TiC(100) (Fm$\bar{3}$m) deposited on TiO$_2$(100) (P4$_2$/mnm); r²SCAN+rVV10; shortest interatomic distance across the interface 1.98 angstrom; interface dipole potential step ΔV -1.22 eV
Pt$_3$Te$_4$(0001) (R$\bar{3}$m) deposited on SiC$_2$N$_4$(100) (Pn$\bar{3}$m); r²SCAN+rVV10; shortest interatomic distance across the interface 2.15 angstrom; interface dipole potential step ΔV -2.07 eV
ZrSi$_2$(001) (Cmcm) deposited on SrMg$_2$Sb$_2$(10$\bar{1}$1) (P$\bar{3}$m1); r²SCAN+rVV10; shortest interatomic distance across the interface 2.67 angstrom; interface dipole potential step ΔV 0.71 eV
Ta$_2$Se$_3$(10$\bar{1}$) (P2$_1$/m) deposited on PbS(110) (Fm$\bar{3}$m); r²SCAN+rVV10; shortest interatomic distance across the interface 2.79 angstrom; interface dipole potential step ΔV 0.39 eV
TaC(100) (Fm$\bar{3}$m) deposited on HfO$_2$(111) (Fm$\bar{3}$m); r²SCAN+rVV10; shortest interatomic distance across the interface 2.04 angstrom; interface dipole potential step ΔV 0.14 eV
Pm-3m ScPd3(110) on F-43m ZnS(110); r²SCAN+rVV10; shortest interatomic distance across the interface 2.53 angstrom; interface dipole potential step ΔV -0.91 eV
La$_4$Ti$_3$O$_{12}$(0001) (R$\bar{3}$) deposited on SiO$_2$(10$\bar{1}$0) (P3$_2$21); r²SCAN+rVV10; shortest interatomic distance across the interface 1.63 angstrom
Pt$_2$Ge(10$\bar{1}$0) (P$\bar{6}$2m) deposited on Ca$_3$PN(110) (Pm$\bar{3}$m); r²SCAN+rVV10; shortest interatomic distance across the interface 1.86 angstrom; interface dipole potential step ΔV 3.18 eV
P-3m1 Ti2O(0001) on P3121 Te(10-10); r²SCAN+rVV10; shortest interatomic distance across the interface 2.56 angstrom; interface dipole potential step ΔV 0.15 eV
ThP(100) (Fm$\bar{3}$m) deposited on TeO$_2$(101) (P4$_1$2$_1$2); r²SCAN+rVV10; shortest interatomic distance across the interface 2.15 angstrom; interface dipole potential step ΔV -0.87 eV
P63/mmc Ti3Al(10-10) on R3c LiTaO3(11-20); r²SCAN+rVV10; shortest interatomic distance across the interface 1.88 angstrom; interface dipole potential step ΔV -0.87 eV
MgCu$_2$(100) (Fd$\bar{3}$m) deposited on Ca$_4$As$_2$O(001) (I4/mmm); r²SCAN+rVV10; shortest interatomic distance across the interface 2.43 angstrom; interface dipole potential step ΔV 1.58 eV